formula & symmetry & method & remark & electron band mass [m₀] \\
\hline
CsLi2Br3 & P-4m2 & AM05 & - & 0.36 \\
MgTiCl$_6$ & P-3, #147 & mBEEF & - & 3.47 \\
C26H10N4S4 & P-1 & rev-vdW-DF2 & doubtful & 1.34 \\
BePb3S4 & I-42m & mTASK & - & 1.05 \\